Simulation summary

transition-state theory on rev-vdW-DF2//r2SCAN+rVV10 predicts that the reaction [C2H5S]* + Ru(EtCp)2 → EtCp* + [C2H5S]Ru(EtCp) (Ru(EtCp)2 = bis(ethylcyclopentadienyl)ruthenium) at a full inhibitor layer of diethyl sulfide (bound by Et2S → C2H5S* + C2H5*; 2.2 per nm²), less one molecule per cell, on clean (100) surface of TiN (lateral cell area 1.78 nm², under 10 Pa of gas) (remark: not checked against measurements; its electronic state is in doubt; no saddle was found; the products lie above the transition state; with estimated vibrations) has a log10(net TOF / s⁻¹) at 150 °C, without competing reactions of -25.0, a log10(net TOF / s⁻¹) at 250 °C, without competing reactions of -19.6 and a log10(net TOF / s⁻¹) at 350 °C, without competing reactions of -15.9.

transition-state theory on ωB97M-V//r2SCAN+rVV10 predicts that the reaction O-H* + HfCl4 → O-HfCl3* + HCl at a full inhibitor layer of FC6H4NH2 (bound by FC6H4NH2 + OH* → C6H5NF* + H2O; 3.3 per nm²) on a-HfO₂ slab with 6.7 surface OH per nm² (lateral cell area 1.19 nm², under 10 Pa of gas) (remark: not checked against measurements; from a constrained structure, not a true saddle; one patch of a glass that a learned potential made; the top may be a constrained point on the way into the layer; with estimated vibrations) has a log10(net TOF / s⁻¹) at 150 °C, without competing reactions of 3.9, a log10(net TOF / s⁻¹) at 250 °C, without competing reactions of 3.2 and a log10(net TOF / s⁻¹) at 350 °C, without competing reactions of 2.7.

transition-state theory on rev-vdW-DF2//r2SCAN+rVV10 predicts that the reaction Ru(EtCp)2 → C14H17Ru* + H* (by C-H scission; Ru(EtCp)2 = bis(ethylcyclopentadienyl)ruthenium) at a full inhibitor layer of (dimethylamino)trimethylsilane (bound by SiMe3(NMe2) → SiC5H14N* + ½ H2; 1.9 per nm²) on clean Cu(110) surface (lateral cell area 1.08 nm², under 10 Pa of gas) (remark: not checked against measurements; assumes that the H is carried off; with estimated vibrations) has a log10(net TOF / s⁻¹) at 150 °C, without competing reactions of -15.1, a log10(net TOF / s⁻¹) at 250 °C, without competing reactions of -12.3 and a log10(net TOF / s⁻¹) at 350 °C, without competing reactions of -10.5.

transition-state theory on rev-vdW-DF2//r2SCAN+rVV10 predicts that the reaction Ru(tmm)(CO)3 → Ru(tmm)(CO)2* + CO* (Ru(tmm)(CO)3 = tricarbonyl(trimethylenemethane)ruthenium) at a full inhibitor layer of 1-octanethiol (bound by OctSH → C8H17S* + ½ H2; 5.7 per nm²), less one molecule per cell, on clean Ru(0001) surface (lateral cell area 1.57 nm², under 10 Pa of gas) (remark: not checked against measurements; from a constrained structure, not a true saddle; the inhibitors move aside, over an unknown barrier; the reference layer relaxed to a lower form; the top may be a constrained point on the way into the layer; with estimated vibrations) has a log10(net TOF / s⁻¹) at 150 °C, without competing reactions of -15.6, a log10(net TOF / s⁻¹) at 250 °C, without competing reactions of -13.0 and a log10(net TOF / s⁻¹) at 350 °C, without competing reactions of -11.1.

transition-state theory on optB88-vdW//r2SCAN+rVV10 predicts that the reaction Hf(NMe2)4 → C8H23HfN4* + H* (by C-H scission; Hf(NMe2)4 = tetrakis(dimethylamido)hafnium) at a full inhibitor layer of butylsilane (bound by SiH3(nBu) → SiC4H11* + ½ H2; 4.7 per nm²) on clean W(110) surface (lateral cell area 1.48 nm², under 10 Pa of gas) (remark: not checked against measurements; a product has no bond to the surface, and might desorb; assumes that the H is carried off; with estimated vibrations) has a log10(net TOF / s⁻¹) at 150 °C, without competing reactions of -27.9, a log10(net TOF / s⁻¹) at 250 °C, without competing reactions of -23.9 and a log10(net TOF / s⁻¹) at 350 °C, without competing reactions of -21.1.

transition-state theory on r2SCAN+rVV10 predicts that the reaction [C4H12NSi]* + Ru(C6H6)(chd) → [C4H12NSi]Ru(C6H6)* + chd (Ru(C6H6)(chd) = (benzene)(1,3-cyclohexadiene)ruthenium) at a full inhibitor layer of bis(dimethylamino)dimethylsilane (bound by SiMe2(NMe2)2 + H* → SiC4H12N* + C2H7N; 0.7 per nm²) on SiOCH model surface of methylated a-SiO₂ (2.8 Si-CH₃/nm², 1.4 OH/nm²) (lateral cell area 1.45 nm², under 10 Pa of gas) (remark: not checked against measurements; from a constrained structure, not a true saddle; one patch of a glass that a learned potential made; the products lie above the transition state; the slab may have a lower form; with estimated vibrations) has a log10(net TOF / s⁻¹) at 150 °C, without competing reactions of -23.9.

transition-state theory on rev-vdW-DF2//r2SCAN+rVV10 predicts that the reaction Ru(cymene)(chd) → Ru(cymene)* + chd (Ru(cymene)(chd) = (1,3-cyclohexadiene)(p-cymene)ruthenium) on amorphous Al2O3 with 7.2 OH per nm² (1.11 nm² cell, gas at 10 Pa) (remark: this method missed its lab check on sticking probabilities; a lower path may exist; crowded by its periodic images; includes a surface proton's move; one patch of a glass that a learned potential made; other bonds change too; the adsorbed product is no minimum; the products lie above the transition state; the saddle may be that of another motion; the slab has a lower form) has a log10(net TOF / s⁻¹) at 150 °C, without competing reactions of -27.7, a log10(net TOF / s⁻¹) at 250 °C, without competing reactions of -21.8, a log10(net TOF / s⁻¹) at 350 °C, without competing reactions of -17.8 and a log10(net TOF / s⁻¹) at 450 °C, without competing reactions of -14.9.